DFT results

Within r2SCAN meta-GGA, TaMnGe4 (C2/m) is found to have a density of states within about 0.2 eV of the Fermi energy of 0.366 states/eV per atom, a spin polarisation near the Fermi level of 8.85 % and a maximum local spin moment of 2.729 μB.
MoReS2Se2 (P-6m2) was studied in DFT (PBE), where its DOS at the Fermi level equals 0.340 states/eV per atom, its spin polarisation near the Fermi level equals -0.71 % and its maximum local spin moment equals 0.445 μB.
Ag4CuNiSn2 (P-4m2) was studied in DFT (PBE), where its calculated band gap E_g equals 0.00 eV.
Within DFT-LDA, BeSiN2 (beryllium silicon nitride) (P-6m2) (remark: doubtful; without LO-TO splitting) is found to have a highest optical phonon frequency at Γ of 1068 cm^-1.
Within DFT (PBE), Hg2TeO3 (mercury(I) tellurite) (Pma2) (remark: doubtful: it includes the strain energy of another functional's geometry) is found to have a formation energy per atom of -0.53 eV atom⁻¹.
MgAgCu (Imma) (uniaxial [010] strain of +2%) was studied in EAM (force field), where its strain energy per atom equals 1.536 meV per atom and its uniaxial normal stress (compression negative) equals 1.387 GPa.
Within DFT (PBEsol), four-layer hexagonal barium ruthenate ((0001)-plane biaxial strain: +1%) is found to have a calculated band gap E_g of 0.00 eV.
Within DFT (PBE), WMo2Ni2 (C2/m) (uniaxial [100] strain of -1%) is found to have a unit-cell edge length a of 8.717 Å, a b of 2.638 Å, a c-axis length of 6.688 Å, a mass density of 11.79 g cm⁻³, an avg. NN distance r_NN of 2.588 Å and a shortest center-to-vertex distance in the Mo coordination polyhedron of 2.575 Å.
ordered In0.5Sc0.5N (P3m1) was studied in DFT (PBEsol) (remark: without LO-TO splitting), where its highest optical phonon frequency at Γ equals 619 cm^-1.
ordered Sn0.125Si0.375Ge0.5 (R3m) was studied in r²SCAN+rVV10, where its calculated band gap E_g equals 0.16 eV.
Within rev-vdW-DF2, Cs2CaSnBr6 (P4/mmm) (at 0.5 gigapascals) is found to have a calculated band gap E_g of 1.18 eV.
KSn2AsBr2 (P-6m2) (strained +1.2% in shear between [0001] and [11-20]) was studied in DFT (PBEsol), where its avg. NN distance r_NN equals 3.053 Å, its shortest center-to-vertex distance in the Sn coordination polyhedron equals 2.930 Å and its longest Sn bond length in the first coordination shell equals 3.354 Å.
Si3Ge13 (P3m1) was studied in GFN1-xTB (tight binding), where its average volume per atom equals 23.9 Å^3/atom.
Within DFT (PBEsol), MnCoP (Pnma) is found to have a longest P bond length in the first coordination shell of 2.487 Å.
Li2TaAsO6 (R-3) (using the Li2TaNbO6 cell parameters) was studied in DFT (PBEsol), where its m_e* equals 0.59 m₀.
A two-dimensional (2D) nanosheet of ZrS2 (zirconium(IV) sulfide) was studied in SevenNet-0+D3(BJ) (machine-learned potential), where its lowest q = 0 optical phonon frequency ν_opt (minus sign if imaginary) equals 166.5 cm^-1.